Calculated properties

Task: estimate the PBEsol ΔSCF on r2SCAN+rVV10 geometries result for a B atom (bonded to 3 Cl, and to O of the surface) of intact adsorbed BCl3 on dried amorphous SiO2, with strained, exposed Si and 1.4 free OH per nm² (coverage 0.69 per nm²) (remark: not checked against measurements; one small patch, and a learned potential made the glass; the surface is metastable, as it has a lower form; at best metastable, as a reacted form is lower).
Answer: shift in B 1s core ionisation energy relative to boron attached to 3 Cl in BCl₃ gas -1.09 eV

Task: estimate the PBEsol ΔSCF on r2SCAN+rVV10 geometries result for a B atom (bonded to 4 H and B; one of 2 alike) of intact adsorbed B2H6 on bare m-HfO₂(1̄11) surface (surface coverage 0.76 nm⁻²) (remark: not checked against measurements; at best metastable, as a reacted form is lower).
Answer: B 1s core-level shift with respect to B bound to 4 H and another B in gaseous B₂H₆ -0.87 eV

Q: What does PBEsol ΔSCF on r2SCAN geometries give for As_Si–B_Si in diamond cubic Si (charge 0, atom: B with 3 Si at 2.09 Å and 1 As at 2.19 Å, part of the defect) (remark: such values missed their lab check, which had only other elements; one k-point can split like atoms by about 0.3 eV)?
A: The B 1s core-level shift with respect to B_Si in the -1 charge state is 0.89 eV.

Q: What does PBEsol ΔSCF on r2SCAN geometries give for B on Si's site next to B on Si's site in 4H-SiC (space group P63mc) (4H polytype, charge 0, on the Si site with 4 C at 1.89 to 1.90 Å, atom: B with 4 C at 1.60 to 1.98 Å, part of the defect) (remark: such values missed their lab check, which had only other elements)?
A: The B 1s core-level shift with respect to B_Si in the -1 charge state is 0.40 eV.

Q: What does HSE06 ΔSCF on r2SCAN geometries give for B_Si–Va_N in sinoite (Si₂N₂O) (charge 0, atom: B with 1 O at 1.38 Å and 2 N at 1.46 to 1.49 Å, part of the defect) (remark: such values missed their lab check, which had only other elements)?
A: The B 1s core-level shift with respect to B_Si in the -1 charge state is 1.14 eV.

Q: What does RPBE ΔSCF on r2SCAN+rVV10 geometries give for a B atom (bonded to 3 H, and to 2 Ru and Al of the surface) of intact adsorbed BH3 on clean RuAl(110) (surface coverage 1.00 nm⁻²) (remark: not checked against measurements; partly dissociated, with a bond stretched by over 18%)?
A: The ΔE_B(B 1s) relative to B bound to 3 H in BH₃(g), with the adsorbate-free work function φ added to the Fermi-referenced E_B is -4.45 eV.

Q: What does r2SCAN ΔSCF give for the N_B defect in cubic B1 N1 (space group F4̄3m) (charge +2, atom: B with 4 N at 1.54 to 1.63 Å, 2.6 Å from the defect) (remark: such values missed their lab check, which had only other elements)?
A: The B 1s core-level shift relative to the perfect crystal is 1.57 eV, the initial-state component of the boron 1s XPS chemical shift, referenced to the defect-free host is 1.57 eV and the final-state term of the B 1s CLS (referenced to the defect-free bulk) is 0.00 eV.

Q: What does r2SCAN ΔSCF on r2SCAN+rVV10 geometries give for a B atom (in BH2; bonded to 2 H, and to O of the surface) of reacted B2H6 (split into B2H5 (on Mo and O) and H (on Mo)) on Mo(110) surface with a 1/2 ML (2×1) oxygen overlayer in threefold sites (surface coverage 0.89 nm⁻²) (remark: not checked against measurements; other products may be lower)?
A: The work-function-corrected B 1s BE shift (adsorbate-free surface Φ added) relative to B bonded to 4 H and B in gas-phase B₂H₆ is -1.90 eV, the initial-state contribution to the B 1s core-level shift relative to B bonded to 4 H and B in gas-phase B₂H₆ (work function of the adsorbate-free surface added) is 0.80 eV and the core-hole screening contribution to the B 1s XPS shift from B coordinated to 4 H and B in B₂H₆ vapor with the pre-adsorption surface work function added is -2.70 eV.

Q: What does PBEsol ΔSCF on r2SCAN+rVV10 geometries give for a B atom (in BF2; bonded to 2 F, and to Co of the surface) of reacted BF3 (split into BF2 (on Co) and F (on Si)) on (111)-oriented CoSi₂ with a bare surface ending in the atomic planes Si, Co, Si (surface coverage 0.91 nm⁻²) (remark: not checked against measurements; other products may be lower)?
A: The ΔE_B(B 1s) relative to B bound to 3 F in BF₃(g), with the adsorbate-free work function φ added to the Fermi-referenced E_B is -5.99 eV.

Q: What does PBEsol ΔSCF on r2SCAN+rVV10 geometries give for a B atom (in C2H6B; bonded to 2 C, and to 3 Ir of the surface) of reacted BMe3 (split into C2H6B (on Ir) and CH3 (on Ir)) on clean Ir(111) surface (surface coverage 0.98 nm⁻²) (remark: not checked against measurements; other products may be lower)?
A: The core-level B 1s binding-energy shift (relative to B bonded to 3 C in gaseous BMe3, after adding the adsorbate-free surface's work function) is -1.79 eV.

Task: estimate the PBEsol ΔSCF on r2SCAN geometries result for As_C–B_C in diamond (C) (charge 0, atom: B with 3 C at 1.55 Å and 1 As at 1.78 Å, part of the defect) (remark: such values missed their lab check, which had only other elements).
Answer: B 1s core-level shift with respect to B_C in the -1 charge state 1.11 eV

Q: What does r2SCAN ΔSCF on r2SCAN+rVV10 geometries give for a B atom (bonded to 3 Cl, and to O of the surface) of intact adsorbed BCl3 on a-InGaZnO₄ with OH coverage of 6.9 nm⁻² (surface coverage 0.86 nm⁻²) (remark: not checked against measurements; one small patch, and a learned potential made the glass; the surface is metastable, as it has a lower form; a bond of the surface opens)?
A: The shift in B 1s core ionisation energy relative to boron attached to 3 Cl in BCl₃ gas is -2.48 eV, the B 1s BE shift, initial-state part (reference: B bonded to 3 Cl in gas-phase BCl₃) is -1.16 eV and the final-state contribution to the B 1s core-level shift relative to B bonded to 3 Cl in gas-phase BCl₃ is -1.32 eV.